compound; space group; functional; formation energy per atom [eV per atom]
Ca2HfZrO6; P4/mmm; DFT-LDA; -3.58
Sr2TiNbO6; #123; SevenNet-0 (machine-learned potential); -2.99